r2SCAN predicts that CuInMgTe<sub>3</sub> [C222<sub>1</sub>] (element: In) has an average screening-induced shift of the indium 3d5/2 level of 0.57 eV.